According to VASP (PBEsol, Makov-Payne), HfO2 with a four-coordinated vacancy next to yttrium under Δμ(O) = −4.5 eV conditions (remark: Fermi level 2 eV below the conduction edge) has an E_form of 2.00 eV.